First-principles data

Within r2SCAN+D3(BJ), InGa7 [I4/mmm] (remark: doubtful: the cell and its end members may not have kept one structure) is found to have a mixing energy relative to In and Ga in the I4/mmm structure of 30.90 meV per atom.